DFT results

We ran PBEsol on SrCaY₄O₈ (strontium calcium yttrium oxide) [No. 38] and found that its static relative permittivity is 21.3. We ran r²SCAN+rVV10 on the (110) face of Zn₂SeTe [No. 122] (18.6 Å slab) and found that its ionisation energy is 5.66 eV. When an In dopant on a Be site in Be₂Zn₂STe₃ [No. 115] (1 out of 8) is calculated with LDA (remark: doubtful), the net spin magnetic moment per cell is 0.108 μ_B and the maximum site-projected spin moment is 0.026 μ_B. We ran PET-OMat-S (machine-learned potential) on neutral H at an interstitial site in Mn₂FePdNi₈ intermetallic [No. 38] (vs. pure elements, 24 atoms/cell) and found that its formation energy E_f is 0.13 eV. We ran LDA+U on an isolated sheet of orthorhombic CuGeO₃ (layer number N = 1) (remark: not the ground state) and found that its maximum site-projected spin moment is 0.639 μ_B. When the (110) surface of HfPd2Ag [P4/mmm] (7.2 Å film) is calculated with HSE06 (remark: doubtful: it includes the strain energy of another functional's geometry), the E_surf is 1.43 J/m². We ran PBEsol+DMFT on an Al dopant on an As site in Pd₅CuAs (palladium copper arsenide) [No. 123] (1 out of 4) and found that its largest long-lived d-shell local moment in the paramagnetic state is 0.022 μ_B and its largest instantaneous d-shell moment m_inst is 0.704 μ_B. When a neutral As monovacancy in CsRb₂Ag₃As₂ (cesium rubidium silver arsenide) [No. 166] (vs. pure elements, 32 atoms/cell) is calculated with r2SCAN (remark: doubtful), the formation energy E_f is 2.96 eV. We ran PBEsol on Au₄CuGa₂ intermetallic [No. 55] (remark: without LO-TO splitting) and found that its ω_max(Γ) is 202 cm⁻¹. When the (001) face of Rb₂CdF₄ (rubidium cadmium fluoride) [No. 139] (20.7 Å slab) is calculated with PBEsol+D3, the EA is 1.71 eV. We ran HSE06 on the (010) surface of PbSnSSe [Cm] (12.6 Å film) and found that its mean nearest-neighbour distance is 2.683 angstrom, its distance between the top and bottom atomic planes of the slab is 10.77 angstrom and its minimum interatomic distance is 2.602 angstrom. We ran HISS on a neutral Pt-on-La antisite (site 6 of 7) in La₇RuPt₄ intermetallic [No. 8] (36-atom host supercell) and found that its mean density of states in a window of roughly ±0.4 eV centred on EF is 0.541 states/eV per atom. When Sr₁₂Ag₃Pt intermetallic [No. 148] is calculated with MACE-MPA-0 (machine-learned potential), the bulk modulus B is 15 GPa. When Bi substituting for Pt (next to 3 Se and 3 Te) in a sheet of Pt3Se4Te2 (1 in 9) is calculated with r2SCAN, the net spin magnetic moment per cell is 1 μ_B and the maximum site-projected spin moment is 0.115 μ_B. We ran r2SCAN on a neutral Rh monovacancy in Rh₃Co intermetallic [No. 194] (24-atom host supercell) and found that its mean outward relaxation of the nearest neighbours around the defect is -0.033 angstrom and its greatest distance moved by any host atom is 0.055 angstrom. When Ni₅Al₂Ge (nickel aluminum germanide) [No. 12] is calculated with r²SCAN+rVV10 (remark: doubtful: the average over energy may be far from the value at the Fermi level itself, and can even change the other way), the mean density of states in a window of roughly ±0.4 eV centred on EF is 0.552 states/eV per atom.